At the ωB97M-V/SMD//B3LYP-D4 with no outer waters level, [Al(H₃SiO₄)(OH)(H₂O)₄]⁺ in aqueous solution (octahedral, singlet, ligand bound by 1 O, protonated at O ×3; ligand, in any protonation state: silicate) shows a Wiberg bond index between Al and the ligand O atom of 0.49, an Al–OH Wiberg bond index of 0.58, a lowest Al–OH2 Wiberg bond index of 0.32 and a maximum Al–OH₂ Wiberg bond index of 0.33.